DFT results

When a polar o-phase (Pca21) ZrO2 (001) film with 6 layers of metal ions and vacuum on both sides (c as the polar axis, each termination takes up 2 NH3 per cell of area 27 Å², terminations named for their as-cleaved polarity) is calculated with PBEsol on r2SCAN+rVV10 geometries (remark: not checked against measurements; the film left that phase as it relaxed, and what it became depends on the search; sensitive to the arrangement of H), the electron potential energy in vacuum outside the positive polar surface minus that outside the negative one is 0.00 eV.